{"compound": "ordered ZnS₀.₅Se₀.₅", "space_group": "I-42d", "system": "under biaxial strain of -0.5% in the (110) plane", "method": "r²SCAN", "lowest zone-centre optic mode frequency (negative when imaginary) [cm-1]": 79.33}
{"compound": "Ag₂LaSe₄Y", "space_group": "P2/m", "method": "GGA-PBEsol", "lowest zone-centre optic mode frequency (negative when imaginary) [cm-1]": -32.04, "direction-averaged optical dielectric constant": 9.871, "long-wavelength index of refraction (isotropic average)": 3.142}